Calculated properties

Task: estimate the r2SCAN-D4/SMD//B3LYP-D4 result for the cleavage of the Ge–H bond in the SiGe cluster model Ge(SiH3)(OH)2-H by aqueous F⁻ (3 extra explicit H2O, [etchant] = 1 M, associative pathway) (remark: this method missed its lab check; ωB97M-V's barriers for Ge and SiGe are far above those from measured etch rates).
Answer: overall free-energy barrier ΔG‡ (25 °C, largest climb from the reactants or any earlier minimum) 112.5 kJ/mol and log10 of the reaction rate per bond in 1/s from the Eyring equation at 25 °C with 1 M etchant -6.9

Q: What does ωB97M-V/C-PCM//B3LYP-D4 give for the water-induced splitting of the Si–N linkage of Si(NH2)3-NHSi(OH)3 (a molecular model of silicon nitride) in aqueous media (3 additional explicit water molecules, pure water, associative pathway, not the lowest one found) (remark: this method missed its lab check; ωB97M-V's Si-N barriers are far below those from measured etch rates)?
A: The overall free-energy barrier ΔG‡ (25 °C, largest climb from the reactants or any earlier minimum) is 60.5 kJ/mol.

Task: estimate the LC-ωPBE-D3(BJ)/SMD//B3LYP-D4 result for Si-Ge bond breaking by OH⁻(aq) in SiGe modeled as a SiH(GeH3)(SiH3)-GeH3 cluster (reactants plus 3 explicit H2O, etchant conc. 1 M, direct non-adduct route) (remark: this method missed its lab check; ωB97M-V's barriers for Ge and SiGe are far above those from measured etch rates).
Answer: overall free-energy barrier ΔG‡ (25 °C, largest climb from the reactants or any earlier minimum) 74.5 kJ/mol and log10 of the reaction rate per bond in 1/s from the Eyring equation at 25 °C with 1 M etchant -0.3

Q: What does ωB97M-V/SMD//B3LYP-D4 give for the aqueous-phase H2O2/HCl oxidation of the Si–Si bond in a Si(SiH3)2(OH)-SiH3 cluster representing silicon (3 further explicit waters, etchant at 1 mol/L, its parts already together, an alternative to the lowest path found, one-step oxidation) (remark: this method missed its lab check; probably too high, as this functional overestimates saddles with a long O-O bond)?
A: The overall free-energy barrier ΔG‡ (25 °C, largest climb from the reactants or any earlier minimum) is 130.4 kJ/mol.